- GST225 (Ge₂Sb₂Te₅) (space group Cm, monoclinic), (0 1 0) surface plane, 12.2 Å thick film: PBE specific surface energy 0.11 J/m^2
- In6TeSe3S2, Bi substituting for S in a sheet, 1 in 6: PBE+D4 (remark: doubtful: it includes the strain energy of another functional's geometry) substitution energy E_sub 2.41 eV
- TlGaSeTe (space group R3m, rhombohedral), sheet, 3-layer: r2SCAN+D3(BJ) cleavage energy Ecl 0.40 J/m^2
- AuCuSn₂ (space group P3m1, trigonal): PBEsol formation energy from the elements -0.16 eV atom⁻¹
- β-GaSe (space group P63/mmc), sheet, 1 layer: r2SCAN ionization energy 6.07 eV; vs experiment: GaSe (phase not stated): ionisation energy = 5.4 eV
- InAlO₃ (space group C2/m, monoclinic): HSE06@PBE computed E_gap 4.01 eV
- Zr₂TiPdSi₄ (space group Pm, monoclinic), gallium at the silicon position (Ga_Si) (site 2 of 4), with 25% gallium: PBE D(E) averaged from about 0.4 eV below to about 0.4 eV above EF 0.566 states/eV per atom
- Al₆AsP₅ (space group P31m, trigonal): HSE06 computed E_gap 2.62 eV
- NbWS₄ (space group Pm, monoclinic), sheet, 2-layer: PW91 work function Φ 5.99 eV
- Cu₂InAlO₄(112̄0) surface (space group P3̄m1, trigonal), 6.1 Å thick film: PBEsol specific surface energy 0.82 J/m^2
- FeNiP (space group P-62m), neutral Fe-on-Ni antisite, 27-atom cell: r2SCAN D(E) averaged from about 0.4 eV below to about 0.4 eV above EF 0.591 states/eV per atom, spin polarization near the Fermi level -33.67 %, M_tot per cell 16.87 μB, max. atomic spin moment ms 2.069 μB
- CsTi2CP (space group P4mm): r2SCAN average volume per atom 24.6 A^3/atom
- SnGe₄Si₇ (space group P1, triclinic), antimony at the germanium position (Sb_Ge) (site 1 of 4), 1/8 substitution: PW91 computed largest energy gap near the Fermi level 0.204 eV, computed highest occupied to lowest unoccupied eigenvalue gap 0.000 eV
- Sn₃SSe₅, sheet: PBEsol (remark: doubtful) electron affinity (EA) 5.20 eV
- Sn3GeSe8 (space group P2/m), sheet, 2 layers: HSE06@PBE electron affinity (EA) 5.33 eV
- MoCoSi (space group F4̄3m, cubic): PBEsol average volume per atom 13.8 A^3/atom